DFT results

Task: estimate the PET-OMAD-S (machine-learned potential) result for a neutral Si vacancy (3-fold site) in LaPtSi2 (space group Cmcm) (32-atom cell, from the pure elements).
Answer: E_form 1.18 eV

Task: estimate the r2SCAN result for a neutral S vacancy defect (VS) (site 5 of 8) in magnesium cadmium zinc sulfide (MgCd4Zn3S8) (space group Cm) (32-atom host supercell, chemical potentials taken from the elemental phases).
Answer: E_form 3.50 eV

Task: estimate the r2SCAN-L result for a neutral La-on-Ga antisite in LaIr2Ga2 (space group I4/mmm) (25-atom cell, from the pure elements) (remark: doubtful: it includes the strain energy of another functional's geometry).
Answer: E_form 2.35 eV

Q: What does HSE06 give for a neutral Pt-on-Cu antisite (site 4 of 4) in Pt2AuCu9 (space group P4/mmm) (48-atom cell, from the pure elements) (remark: doubtful: it includes the strain energy of another functional's geometry)?
A: The E_form is 0.16 eV.